Crystal, Space group, Theory, Result
Hf2As2TeS, "Imm2, #44", r2SCAN, calculated band gap 0.00 eV
VRh4Pt, Cmmm, r2SCAN, mean Bader charge (V) 1.35 e; mean Bader charge (Rh) -0.17 e; mean Bader charge (Pt) -0.66 e
TaNiIr, "C2/m, #12", r2SCAN, interband ε2 (3 eV) 23; interband ε2 (5 eV) 14
Bi2CdS4, "C2/m, #12", r2SCAN+rVV10, energy above hull 0.0 meV/atom; cohesive energy 3.23 eV/atom; density 6.41 g/cm³; formation energy with spin-orbit coupling -0.458 eV/atom